Computed values

Q: What does DFT-HSE06 give for Ti5MoRu4 (P4/mmm, No. 123) (shear strain of +3% between the [001] and [110] directions)?
A: The calculated bandgap is 0.00 eV.

Task: estimate the DFT-HSE06 result for Al3GeN (Pm-3m) (at 12 GPa).
Answer: calculated bandgap 0.00 eV

Q: What does DFT-HSE06 give for barium digermanide (P-3m1, No. 164)?
A: The calculated bandgap is 0.00 eV.
In experiments on BaGe2 (orthorhombic, Pnma), the band gap is 1.0 eV.

Q: What does QSGW give for RbMg4Sb3 (P4/mmm, No. 123)?
A: The calculated bandgap is 1.57 eV.

Q: What does r²SCAN+D3(BJ) give for HfSnS3Se (Cm, No. 8) (-2.4% uniaxial strain parallel to [010])?
A: The calculated bandgap is 0.00 eV.

Task: estimate the DFT-r2SCAN result for Mn5Pd (Amm2).
Answer: calculated bandgap 0.00 eV

Q: What does DFT-HSE06 give for manganese selenide (P-3m1, No. 164) ((0001) in-plane biaxial strain of +2%, no out-of-plane cell relaxation)?
A: The calculated bandgap is 2.73 eV.
Measurements on unstrained MnSe (NaCl type, Fm-3m) find a band gap of 2.5 eV.

Task: estimate the DFT-r2SCAN result for OsBi6O12 (R-3) (at 4 GPa).
Answer: calculated bandgap 0.00 eV